DFT results

According to r²SCAN, Ba2Pd3AuIn4 [C222] has a DOS within ~0.4 eV of E_F of 0.533 states/eV per atom.